Computed values

We ran HSE on a (11-20)-oriented LaIrNi2 surface [R3m] (thickness t = 8.4 Å) and found that its work function is 3.40 eV.
When a (100) slab of CoAu2Zn5 (thickness t ≈ 8 Å (ordered-cell indices), Ag substitution at the outermost Au sites) is calculated with HSE (remark: doubtful), the work function is 4.21 eV.
We ran GGA-PBEsol on the (101) surface of TaNb4Ru5 [P4/m] (11.2 Å film) and found that its work function is 4.01 eV.
When a (110) slab of CeSi2 (cerium disilicide) [I41/amd] (thickness t = 8.6 Å) is calculated with r2SCAN+SOC, the work function is 3.66 eV.
When a (10-10)-oriented HfZr2C3 surface [P-3m1] (thickness t = 14.2 Å) is calculated with r2SCAN+rVV10+SOC, the work function is 3.65 eV.
When a (010)-oriented Hf2Ti3Ge4 surface [P21/c] (thickness t = 10.3 Å) is calculated with HISS, the work function is 3.33 eV.
When a (101)-oriented PtAl4Ge surface [P4/mmm] (thickness t = 13.8 Å) is calculated with HSE (remark: doubtful), the work function is 3.97 eV.
When the (101) surface of Ca4AuZn [P4/mmm] (10.5 Å film) is calculated with optB88-vdW, the work function is 2.78 eV.
We ran r2SCAN+rVV10 on the (110) surface of CoCu3Al4 [P4/mmm] (10.3 Å film) and found that its work function is 4.71 eV.
We ran SCAN+rVV10 on a (110)-oriented NbW2Ge2Si4 surface [I4mm] (thickness t = 9.2 Å) and found that its work function is 4.38 eV.
We ran GGA-PBEsol on a (100) film of Ta4Co5 (about 12 Å thick ({110} on the underlying cubic axes)) and found that its work function is 4.10 eV.
We ran r²SCAN on a (001)-oriented Sc2W2C3 surface [C2/m] (thickness t = 5.2 Å) and found that its work function is 4.68 eV.